formula  method  minimum adatom–Fe distance at the TS of the lowest-barrier hop [Å]  Δz from the clean surface's topmost atom, at the saddle point of the hop with the lowest activation energy [Å]  Bader charge at the transition state of the lowest-barrier hop [e]  adatom spin moment magnitude (Hirshfeld) at the lowest-barrier hopping saddle point [μ_B]
single antimony atom on the (100) face of iron  RPBE  2.54  2.16  -0.29  0.22